With HSE06, we obtain for a 2D sheet of InBiPBr (+2% in-plane biaxial strain) (remark: doubtful) an electron affinity of 4.57 eV.

Calculations on a B3 AlP(110) slab (7.8 Å thick film) with r2SCAN yield an electron affinity of 4.21 eV.

Calculations on an AlGaAs2(010) slab (space group Cm) (6.0 Å thick film) with r2SCAN yield an electron affinity of 4.46 eV.

Calculations on a sheet of HfSnZr2O8 with PBEsol yield an electron affinity of 5.26 eV.

With HSE06, we obtain for the (11-20) surface of InAlO3 (space group R3c) (10.4 Å film) an electron affinity of 4.38 eV.

Calculations on a 2D sheet of Bi2BrI5 (space group Cm) (2-layer slab) with r2SCAN+D4 (remark: doubtful) yield an electron affinity of 4.08 eV.

Calculations on a (001) film of AlN (about 10 Å thick, with Sc for the outermost Al) with revPBE yield an electron affinity of 1.81 eV.

With HSE06@PBE, we obtain for the (11-20) surface of InAlPAs (space group R3m) (8.2 Å film) an electron affinity of 3.68 eV.

Calculations on a sheet of Bi2Sb4Se9 with HSE06+D3(BJ) yield an electron affinity of 4.74 eV.

With BLYP, we obtain for a 2D sheet of Ge4H (Cl substitution at the outermost H sites) an electron affinity of 5.41 eV.

With PBEsol+D3, we obtain for a 2D sheet of SnSSe (space group C2/m) (1-layer-thick film) an electron affinity of 5.29 eV.

Calculations on the (11-20) surface of Ga2Al3As3Sb2 (space group R3m) (6.2 Å film) with PBEsol yield an electron affinity of 4.97 eV.

Calculations on a 2D sheet of LaOI (space group P4/nmm) (1-layer-thick film) with PBE+D3(BJ) yield an electron affinity of 3.08 eV.

Calculations on a GeSi3(11-20) slab (space group R3m) (film thickness: 11.6 Å, termination: H) with r2SCAN+rVV10 yield an electron affinity of 3.58 eV.

With r2SCAN, we obtain for a GaAlNAs(11-20) slab (space group R3m) (5.4 Å thick film) an electron affinity of 4.63 eV.

Calculations on a GeSiCSn(11-20) slab (space group P3m1) (3.7 Å thick film) with PBEsol yield an electron affinity of 4.09 eV.

Calculations on a TlAs(110) slab (space group F-43m) (9.0 Å thick film) with PBE yield an electron affinity of 4.40 eV.

With PBEsol, we obtain for a wurtzite InN(11-20) slab (space group P63mc) (5.3 Å thick film) an electron affinity of 4.87 eV. In the lab, InN (P63mc) shows an electron affinity of 5.7 eV.

Calculations on a zinc-blende GaP(110) slab (space group F-43m) (9.6 Å thick film) with PBEsol yield an electron affinity of 4.46 eV. As measured, the (110) surface of GaP (F-43m) has an electron affinity of 3.45 eV (single crystal, (110) face, cleaved surface, approximate preliminary value, photoemission).

Calculations on an antifluorite K2O(110) slab (11.2 Å thick film) with HSE06 yield an electron affinity of 1.25 eV.

Calculations on a 2D sheet of gray As (space group R-3m) (2-layer slab) with PBE+D3(BJ) yield an electron affinity of 4.08 eV.

With PBE, we obtain for the (11-20) surface of Al2AsSb (space group R3m) (8.5 Å film) an electron affinity of 4.14 eV.

With revPBE+D3(BJ), we obtain for a Cd4SSe3(010) slab (space group Cm) (4.3 Å thick film) an electron affinity of 3.30 eV.

Calculations on the (11-20) surface of NaYS2 (space group R-3m) (9.8 Å film) with HSE06@PBE yield an electron affinity of 2.35 eV.